compound; symmetry; case; functional; result
Zr2Ti2CN3; R3m; +2.4% uniaxial strain along [0001], other dimensions held; r2SCAN meta-GGA; "average nearest-neighbor distance ⟨dNN⟩ 2.215 angstrom; shortest Zr nearest-neighbour distance 2.271 angstrom; distance from Zr to its farthest first-shell neighbor 2.320 angstrom"
lead cadmium tin telluride (PbCdSn4Te6); P2/m, No. 10; pressurized to 6 GPa; mBEEF; volume per atom 28 Å3/atom